Computed values

Within DFT-PBEsol, a neutral B-on-As antisite (B_{As}) in cristobalite-type boron arsenate (vs. pure elements, 30 atoms/cell) is found to have a defect formation enthalpy ΔH_f of 0.52 eV.
Mo at the Al position (Mo_{Al}) in B2 cobalt aluminide [Pm3̄m] (1-in-16 replacement) was studied in DFT-PBEsol, where its cell spin magnetic moment equals 2.653 μB and its largest on-site spin moment equals 0.192 μB.
The (010) surface plane of ordered Hf₀.₅Ti₀.₅Si [P2₁/m] (t_film = 7.4 Å) was studied in DFT-PBEsol (remark: doubtful: it includes the strain energy of another functional's geometry), where its surface formation energy equals 2.10 J/m^2.
Within HSE03, a 2D form of AgP₂VSe₆ [C2] (number of layers: 1) (remark: doubtful: the cells may differ in a second way, such as a distortion that only some of them made, so their differences needn't come from the stated change) is found to have a computed E_gap of 1.33 eV.
Within hybrid DFT (HSE06), a sheet of MnNiCl4 is found to have an ionization potential of 7.52 eV.
ZrNb₂C₃ [Immm] was studied in DFT-PBE, where its density of states within about 0.4 eV of the Fermi energy equals 0.327 states/eV per atom, its Drude ħω_p (rms average over x, y and z) equals 5.953 eV, its ρ_0λ averaged over transport directions equals 9.869 10⁻¹⁶ Ω m² and its ΔH_mix relative to ZrC (Fm3̄m) and NbC (Fm3̄m) equals -7.441 meV/atom.
Within DFT (LDA), a neutral Sn-on-Zn antisite (Sn_{Zn}) in CdZnSnO₄ [Imma] (calculated in a cell of 28 atoms) is found to have a computed E_LUMO − E_HOMO of 0.000 eV.
C40 tantalum disilicide [P6₂22] was studied in DFT-PBEsol, where its density of states within about 0.2 eV of the Fermi energy equals 0.364 states/eV per atom.
Within DFT-PBE, the (110) surface of rock-salt NaCl [Fm-3m] (8.0 Å film) is found to have a mean nearest-neighbor separation of 2.733 Å, a distance between the top and bottom atomic planes of the slab of 6.090 Å and a minimum atomic pair distance r_min of 2.710 Å.
A 2D form of alpha-tin monoxide (4-layer slab) was studied in rev-vdW-DF2, where its energy of cleavage equals 0.42 J/m^2.
The (010) surface plane of ordered Hf₀.₅Zr₀.₅O₂ [P2₁/m] (t_film = 3.6 Å) was studied in DFT-PBEsol, where its mean nearest-neighbor separation equals 1.981 Å, its distance between the top and bottom atomic planes of the slab equals 1.921 Å and its minimum atomic pair distance r_min equals 1.973 Å.
The (110) surface plane of TiSiGe [F222] (t_film = 6.4 Å) was studied in DFT-PBE, where its mean nearest-neighbor separation equals 2.482 Å, its distance between the top and bottom atomic planes of the slab equals 6.040 Å and its minimum atomic pair distance r_min equals 2.436 Å.
Within optB88-vdW, Cl at the Se position (Cl_{Se}) (next to 3 W) in WTaSe₂Te₂ [P3m1] (1-in-8 replacement) is found to have a density of states within about 0.4 eV of the Fermi energy of 0.477 states/eV per atom.
Within DFT-PBEsol, a neutral vacancy on the O sublattice (V_{O}) (site 1 of 6) in MgZn₅O₆ [P3m1] (calculated in a cell of 36 atoms) is found to have a computed maximum gap around the Fermi energy of 1.303 eV and a computed E_LUMO − E_HOMO of 1.303 eV.
Within PET-OMAD-S+D3(BJ) (machine-learned potential), a neutral Sb-on-P antisite (Sb_{P}) in In₃P₂Sb [I4̄m2] (vs. pure elements, 30 atoms/cell) is found to have a defect formation enthalpy ΔH_f of 0.37 eV.
Within DFT (LDA), CuC2N2S2 [P-1] is found to have a density of states within about 0.4 eV of the Fermi energy of 0.324 states/eV per atom.